{"compound": "TiSnPtSe6", "space_group": "P3m1", "system": "+1% uniaxial strain along [1-100]", "method": "DFT (LDA)", "density of states within about 0.2 eV of the Fermi level [states/eV per atom]": 0.231, "energy relative to the unstrained cell [meV/atom]": 0.741, "uniaxial stress, positive in tension [GPa]": 1.036}
{"compound": "Ti6AlSnC2", "space_group": "Fm-3m, no. 225", "method": "DFT-HSE06", "density of states within about 0.2 eV of the Fermi level [states/eV per atom]": 0.450}
{"compound": "NbSn2S6", "space_group": "P-31m, no. 162", "method": "DFT-HSE06", "density of states within about 0.2 eV of the Fermi level [states/eV per atom]": 0.179}
{"compound": "Y4AuAsSe2", "space_group": "P2/m, no. 10", "system": "ε_[010] = -0.8%, uniaxial", "method": "DFT-PBEsol", "density of states within about 0.2 eV of the Fermi level [states/eV per atom]": 0.505, "energy relative to the unstrained cell [meV/atom]": 0.441, "uniaxial stress, positive in tension [GPa]": -0.666}
{"compound": "Ge3Si4C3", "space_group": "Cm, no. 8", "method": "r²SCAN-L", "density of states within about 0.2 eV of the Fermi level [states/eV per atom]": 0.086}
{"compound": "SrPdSn2", "space_group": "Cmcm, no. 63", "method": "DFT-r2SCAN", "density of states within about 0.2 eV of the Fermi level [states/eV per atom]": 0.403}
{"compound": "Pd2Ge", "space_group": "P4/nmm, no. 129", "method": "MS2", "density of states within about 0.2 eV of the Fermi level [states/eV per atom]": 0.179, "energy relative to the P-62m structure [meV/atom]": 65.13}
{"compound": "HgRu2P", "space_group": "Cmcm, no. 63", "method": "DFT (LDA)", "density of states within about 0.2 eV of the Fermi level [states/eV per atom]": 0.790}